DFT results

formula, symmetry, system, theory, remark, result
CoTa2O6, P42/mnm, "neutral O vacancy (site 1 of 2), 36-atom cell, from the pure elements", DFT-PBEsol, -, formation energy 4.70 eV
In8TeSeS6, Cm, -, RPBE+D3, doubtful: it includes the strain energy of another functional's geometry, energy of mixing from In4SeS3 and In4TeS3 in the Pm structure 3.337 meV/atom
ordered Mo0.5W0.5Se2, "P-6m2, #187", "As_{Se} (next to 3 W), sublattice concentration 1/16", PBE+D3(BJ), -, substitution energy 1.49 eV
(11-20)-oriented GeSiCSn surface, "P3m1, #156", 7.5 Å thick film, DFT (LDA), -, ionization potential 4.79 eV
gamma-Ge3N4, -, "S_{N}, sublattice concentration 1/16", DFT-PBEsol, -, substitution energy 2.38 eV
Pb3ZrTi2O9, Pmm2, "N substituting for O (site 3 of 6), 1 in 18", DFT-PBE, doubtful, net spin moment of the cell 0.942 μB; largest spin moment on one atom 0.226 μB
Zn3Cd2S3Se2, "R3m, #160", -, DFT-PBEsol, without LO-TO splitting, highest zone-center phonon frequency 333 cm⁻¹
ordered Mg0.5Zn0.5Se, -, "(11-20)-cut slab, about 8 Å thick, with oxygen in place of the outermost selenium", HSE06@PBE, -, calculated band gap 3.23 eV
(0 0 1)-oriented rock-salt InN surface, "Fm-3m, #225", 14.0 Å thick film, DFT-PBE, doubtful, density of states within about 0.2 eV of the Fermi level 0.049 states/eV per atom
(11-20)-oriented NaSbTe2 surface, "P3m1, #156", 15.6 Å thick film, HSE06@PBE, "doubtful: the cells may differ in a second way, such as a distortion that only some of them made, so their differences needn't come from the stated change", ionization potential 5.42 eV
(11-20)-oriented ordered Sn0.75Si0.25 surface, "P3m1, #156", H-terminated 4.4 Å slab, DFT-PBE, -, ionization potential 5.40 eV
Al5InP3As3, Cm, "(010) surface, 12.0 Å film", HSE06@PBE, -, ionization potential 5.80 eV
(0 0 1)-oriented Ga2Co surface, "P4/mmm, #123", 22.8 Å thick film, DFT (r2SCAN), -, calculated band gap 0.00 eV
IrTiO4, "Cmmm, #65", "V_{O}^× (next to 2 Ir and 1 Ti), relative to the pure elements, supercell of 24 atoms", MACE-MPA-0 (machine-learned potential), -, formation energy 3.39 eV
CdHgZn2P2BrCl, Cm, -, DFT (LDA), doubtful: it includes the strain energy of another functional's geometry, energy of mixing from CdHgZn2P2Br2 and CdHgZn2P2Cl2 in the Pmm2 structure 1.731 meV/atom
Mg3SeTe2, "C2/m, #12", "Cl_{Se}, doped with 25% chlorine", DFT (r2SCAN), -, lattice constant a 21.35 Å; lattice constant b 4.127 Å; lattice constant c 7.132 Å; mean distance from the doped site to its 6 nearest neighbours 3.000 Å; change in volume per atom 1.474 %